Ge_Al–Hf_Al in wurtzite AlN (charge -1, spin 1/2, about Cs symmetry, nucleus: Al with 4 N at 1.87 to 1.90 Å, 3.01 Å from the atom with the most spin, mean of 2 alike) was studied in DD-PBE0 on HSE06 geometries, where its ²⁷Al CQ equals -3.04 MHz and its ∫(ρ↑ − ρ↓) dV over the atom's Voronoi cell equals 0.033 electrons. Within PBEsol on HSE06 geometries, Zn_Al–Zr_Al in sapphire (Al₂O₃) (charge -1, spin 1/2, about C1 symmetry, nucleus: Al with 6 O at 1.78 to 2.01 Å, 3.64 Å from the atom with the most spin) is found to have a ²⁷Al CQ of -6.62 MHz and a ∫(ρ↑ − ρ↓) dV over the atom's Voronoi cell of 0.006 electrons.